Computed values

[RPBE//r2SCAN+rVV10] Ge(110) whose top-layer Ge atoms each carry one H, etch step Cl2(g) → Cl (on a further Ge) + Cl (on the site's own Ge and its neighbour Ge), with the surface's Ge-Ge and Ge-Ge parted (the first reaction of Cl2 near the Ge-Ge back bond of (*Ge)(*GeH)2GeCl), 1.36 nm² cell (remark: r2SCAN+rVV10 missed its lab check on barriers; another bond may react more easily): activation energy Ea, referenced to the adsorbed state = 0.61 eV, transition-state energy relative to the separated reactants = 0.71 eV, reverse activation energy = 0.88 eV, overall activation energy, taken as the largest climb from any state to a later one = 0.71 eV